Calculations on BO₆SbTe in P3 with r2SCAN+rVV10 yield a net spin moment of 0.0 μB/atom. Calculations on As₅CaZr₄ in R3̄m with DFT (r2SCAN) yield a net spin moment of 0.0 μB/atom.